Simulation summary

LDA + Kubo-Greenwood on PBEsol geometries gives randomly placed Cl atoms on C sites in WC (space group P-6m2) (11.8 per 100 lattice sites, or 24% of the C sites, atoms at rest, averaged over directions) (remark: not checked against measurements) a residual resistivity of 112 μΩ cm and a residual resistivity per defect concentration of 9.5 μΩ cm per % of sites. HSE06 on r2SCAN geometries predicts that an H atom (of a hydroxyl; nearest O at 0.968 and 2.42 Å; its O has Zn at 2.07 Å (which has 5 O), In at 2.09 Å (4 O)) at an O vacancy holding two H (charge +2; as one H on metal and a hydroxyl; the missing O was bonded to 2 In, 1 Ga and 1 Zn; nearest metals Zn at 2.0 Å, Ga at 2.1 Å, In at 2.6 Å, In at 2.7 Å and Ga at 3.3 Å) in a-InGaZnO4 at a low density of 4.75 g/cm³ (remark: such values missed their lab check, which had only other elements; a learned potential made the glass) has a quadrupole coupling C_Q of ²H of 0.300 MHz and a field-gradient asymmetry η of 0.09. PBE0-D3(BJ)/SMD//B3LYP-D4 gives the aqueous cleavage of the Si-N bond of Si(OSi(OH)3)(OH)2-NHSiH3 (a cluster model of nitride with silica on it) by F⁻ (3 further explicit waters, etchant at 1 mol/L, associative path) (remark: this method missed its lab check) a Gibbs energy of the product complex relative to the separated reactants (25 °C) of -19.0 kJ/mol. PBEsol ΔSCF on r2SCAN geometries predicts that the Al self-interstitial (Al_i) in α-Al2O3 (charge +1, atom: Al with 3 O at 1.79 to 1.80 Å and 1 Al at 2.18 Å, bonded to the defect's own Al) (remark: such values missed their lab check, which had only other elements) has a core-level Al 2p binding-energy shift (relative to the perfect crystal) of -2.22 eV.